r2SCAN ΔSCF gives a Zn atom (with a share of the trapped electrons; neighbours O at 1.97, 2.04 and 2.05 Å; nearest metal Ga at 2.50 Å; 4.31 Å from the defect) at interstitial H (charge -1; as a hydroxyl; nearest metals Ga at 2.2 Å, Zn at 2.3 Å, Ga at 2.7 Å, Ga at 2.7 Å and In at 3.0 Å) in amorphous form of InGaZnO4 (remark: not checked against measurements; a learned potential made the glass; metals trap two of the electrons, and in HSE06 such forms are almost never as stable as charge +1; without the cell's charged background, about 0.2 eV higher per unit of positive charge) a Zn 2p chemical shift in binding energy, referenced to the average of all Zn sites in the defect-free film of 0.10 eV.